Simulation summary

## clean Cu(111) single-crystal surface, ordered monolayer of the sulfonic acid C12H26O3S (R-SO3H → RSO3* + ½ H2, R = dodecyl), 3.64 molecules per nm², 1 per cell
optB88-vdW on rev-vdW-DF2 geometries results
remark: not checked against measurements
reaction energy per molecule relative to the uncoated surface and gas-phase molecules (negative = favorable): -2.36 eV